Calculated properties

At the DFT-PBEsol level, HfZrO4 (HZO) in Pc (-2.4% (001) biaxial strain, out-of-plane dimension fixed) shows a lowest optical phonon at the zone centre (negative if imaginary) of 144.4 cm⁻¹.
At the rigid-ion Morse (force field) level, Zr3GeO8 in I-42m (-0.5% strain applied along the [100] axis) shows an energy relative to the unstrained cell of -21.94 meV/atom and a uniaxial stress, positive in tension of 7.998 GPa.
According to PET-OMat-S (machine-learned potential), CaCuGeSe3 in P-6 has a volume of 24.0 Å³ per atom.
According to DFT-PBE, CaOsO2S in P4/mmm has a volume of 15.7 Å³ per atom.
At the DFT-PBE level, the tungsten molybdenum oxide W3MoO12 in P4mm (biaxially strained by -1.6% in the (001) plane) shows a strain normal to the (001) plane of 2.311 %.
At the DFT-PBEsol level, YScGaN3 in Imm2 shows an electron effective mass of 0.34 electron masses.
According to PET-OMAD-S (machine-learned potential), HgZn3S2Te2 in P3m1 (biaxially strained by -1.5% in the (0001) plane) has an energy relative to the unstrained cell of 3.294 meV/atom and a mean in-plane stress, positive in tension of -1.452 GPa.
At the DFT-r2SCAN level, the rubidium iron mercury fluoride Rb4Fe3HgF12 in R-3m shows a calculated gap between filled and empty bands at the mesh's k-points, which can be wider than the band gap (0 if under 0.1 eV) of 0.00 eV.
According to DFT-PBE, SnZn2Se3 in Immm has a density of states within about 0.2 eV of the Fermi level of 0.228 states/eV per atom.
According to AM05, Sr2ZrTiO6 in P4/mmm (remark: doubtful) has an electron effective mass of 0.66 electron masses.
At the SevenNet-0+D3(BJ) (machine-learned potential) level, BiVC2 in P63mc (+2.4% biaxial strain in the (0001) plane) (remark: doubtful: it relaxed to a cell whose proportions differ from the given one's by over 8%; without LO-TO splitting) shows a highest zone-center phonon of 791 cm⁻¹.
At the DFT-r2SCAN level, the barium chromium antimonide BaCrSb2 in I4/mmm (+2.4% strain applied along the [100] axis) shows a density of states within about 0.2 eV of the Fermi level of 0.729 states/eV per atom and a largest spin moment on one atom of 3.752 μB.